Computed values

trigonal Ba3Bi2O9Pu (P-3m1) | HSE06 | theoretical min. direct gap 0.99 eV
monoclinic HfN4ScY2 (P2/m) | r²SCAN | imaginary dielectric function ε2 (interband only) at 0.5 eV 0.38 | imaginary dielectric function ε2 (interband only) at 0.75 eV 2.7 | imaginary dielectric function ε2 (interband only) at 1 eV 0.61 | imaginary dielectric function ε2 (interband only) at 1.25 eV 0.23 | imaginary dielectric function ε2 (interband only) at 1.5 eV 0.15 | imaginary dielectric function ε2 (interband only) at 2 eV 0.10
gamma2-Mn5Al8 (R3m) | r²SCAN | bulk modulus K 87 GPa
orthorhombic AgLa3Mg (Cmcm) | r²SCAN | density of states at the Fermi level 0.96 per eV per atom
monoclinic CuGa3Hf2 (Cm) | r²SCAN | principal EFG component Vzz at the Cu site 1.98 ×10²¹ V/m² | EFG asymmetry (Cu) 0.44 | Cu quadrupolar coupling constant CQ (absolute value) 10.5 MHz | maximum copper nuclear quadrupole resonance (NQR) frequency 5.42 MHz
tetragonal GaMoNi6 (P4/mmm) | r²SCAN | principal EFG component Vzz at the Mo site 4.10 ×10²¹ V/m² | EFG asymmetry (Mo) 0.00 | Mo quadrupolar coupling constant CQ (absolute value) 2.18 MHz | maximum molybdenum nuclear quadrupole resonance (NQR) frequency 0.654 MHz | principal EFG component Vzz at the Ga site 0.48 ×10²¹ V/m² | EFG asymmetry (Ga) 0.00
triclinic C13H13FN2O3 (P-1) | r²SCAN+rVV10 | hole effective mass at 3 degrees from the crystallographic a direction 3.5 mₑ | hole effective mass at 7° from the normal to the ac plane 11 mₑ | mh at 11° to [001] 45 mₑ
Ba3AlSb2O9 (P-3m1) | r²SCAN | average Bader charge of Ba 1.58 e | average Bader charge of Al 2.58 e | average Bader charge of Sb 2.71 e | average Bader charge of O -1.42 e
triclinic Bi2Cl7Na (P-1) | r²SCAN+rVV10 | effective hole mass along a direction 11 degrees from the crystallographic b axis 1.5 mₑ | valence-band hole effective mass at an angle of 18° to the reciprocal axis c* 4.5 mₑ | hole effective mass at 20 degrees from the crystallographic a direction 13 mₑ
tetragonal Br2Cl4NbRb2 (I4/mmm) | r²SCAN+rVV10 | mn* parallel to the (001) plane 2.7 mₑ | electron m* (∥ c) 1.5 mₑ
tetragonal ordered CuIn0.5Ga0.5Se2 (I-4) | r²SCAN shifted to the HSE06 gap | theoretical absorption onset relative to the band gap 0.03 eV | threshold energy for direct absorption of 10 per micrometer 2.29 eV | 589 nm absorption coefficient due to k-conserving transitions 8.2 per μm | ideal PCE at 0.5 μm absorber thickness (direct transitions only) 31.5 %
Tl2NiSnO6 (C2) | r²SCAN+U shifted to the HSE06 gap | theoretical absorption onset relative to the band gap 0.65 eV | threshold energy for direct absorption of 10 per micrometer 2.74 eV | 589 nm absorption coefficient due to k-conserving transitions 3.6 per μm | ideal PCE at 0.5 μm absorber thickness (direct transitions only) 18.6 %
monoclinic AlGe3Sr3 (C2/m) | r²SCAN | density of states at the Fermi level 0.22 per eV per atom
orthorhombic Cu2F6In (Pnnm) | r²SCAN | linear pressure coefficient of Eg -0.9 meV/GPa | theoretical volumetric deformation potential of the energy gap 0.03 eV | theoretical slope of the minimum direct gap vs. ln(V/V0) 0.29 eV | d(log moment)/d(log volume) 0.05 | bulk modulus −V(∂P/∂V) 29.1 GPa
triclinic Mn5O24P6Sb (P1) | r²SCAN+U | P 3p PDOS per atom integrated over occupied states 1.0 | centroid of the occupied P 3p PDOS (E_VBM = 0) -6.03 eV | O 2p PDOS per atom integrated over occupied states 5.0 | centroid of the occupied O 2p PDOS (E_VBM = 0) -3.89 eV
tetragonal AgBiPd5 (P4/mmm) | r²SCAN | density of states at the Fermi level with spin-orbit coupling 0.57 per eV per atom